Computed values

At the r2SCAN+rVV10 level, the band of the symmetric C-H stretch of CH3 bonded to N (the higher in wavenumber of 2 such; one mode per cell) at the reacting site after the step Hf(NEtMe)4 → Hf(NEtMe)3* + NEtMe* on clean Si(100)-p(2×2) with buckled dimers (slab model with a cell area of 1.2 nm²) (remark: the product may have lower forms) shows a harmonic frequency of 2986 1/cm, an anharmonic wavenumber ν̃_anh (Morse approximation) of 2853 1/cm and a harmonic vibrational frequency upon H-to-D isotopic substitution of 2145 1/cm.